2H-aluminum nitride, Hf_Al–H_i complex, charge +1, spin 1/2, about Cs symmetry, nucleus: Al with 4 N at 1.88 to 1.90 Å, 4.06 Å from the atom with the most spin | r²SCAN on HSE06 geometries (remark: this charge is never the stable one; the isotropic part lacks core polarization) | isotropic hyperfine parameter a for ²⁷Al: 21.4 MHz | ²⁷Al anisotropic hyperfine constant b (A∥ = a + 2b): 2.24 MHz
sapphire (alumina), Hf_Al–V_Al complex, charge -3, spin 1/2, about C1 symmetry, nucleus: Al with 6 O at 1.83 to 1.99 Å, 2.92 Å from the atom with the most spin | PBEsol on HSE06 geometries (remark: the isotropic part lacks core polarization) | isotropic hyperfine parameter a for ²⁷Al: 41.9 MHz | ²⁷Al anisotropic hyperfine constant b (A∥ = a + 2b): 0.54 MHz